DFT results

TiN(111) with a full monolayer of O at the next-layer N lattice sites and 1/3 ML H bonded to O, pyridine adsorbed, at a gas pressure of 10 Pa, in a 0.93 nm² simulation cell by transition-state theory on r2SCAN+rVV10 (remark: not checked against measurements) → log10 θeq of the intact molecule at 250 °C, neglecting reactions -4.9
Al-doped rutile TiO2 with 2 Al replacing Ti and 1 O vacancy per 16 formula units, lowest-energy configuration found, (100) film under -1% biaxial strain, space group Cm by r2SCAN+rVV10 (remark: not checked against measurements; the rutile cell can't hold a distortion that may lower it) → ⟨Al–X⟩ bond length 1.894 Å, shortest Al–ligand distance 1.854 Å, Al effective coordination number 5.9, maximum displacement of aluminum atoms from their ideal sites 0.07 Å, ⟨Ti–X⟩ bond length 1.930 Å, shortest Ti–ligand distance 1.747 Å
[Fe(H2O)6]³⁺ + C6H5N3 ⇌ [Fe(C6H5N3)(H2O)5]³⁺ + H2O in water, ligand, in any protonation state: benzotriazole by ωB97M-V/SMD//B3LYP-D4 with no outer waters (remark: this method missed its lab check; the method's mean absolute error on like measurements is 8.1 log units) → base-10 logarithm of the binding constant K at 25 °C 0.2, standard molar Gibbs energy of reaction at 25 °C -1.4 kJ mol⁻¹
bare W(110), reaction [C5H7O2]* + Hf(OtBu)4 → OtBu* + [C5H7O2]Hf(OtBu)3* (Hf(OtBu)4 = tetrakis(tert-butoxo)hafnium) at a full inhibitor layer of acetylacetone (enol) (bound by Hacac → C5H7O2* + ½ H2; 2.7 per nm²), 1.48 nm² cell, gas at 10 Pa by transition-state theory on rev-vdW-DF2//r2SCAN+rVV10 (remark: not checked against measurements; from a constrained structure, not a true saddle; with estimated vibrations) → log10[k(250 °C)/s⁻¹] for the adsorbed precursor state reacting -45.1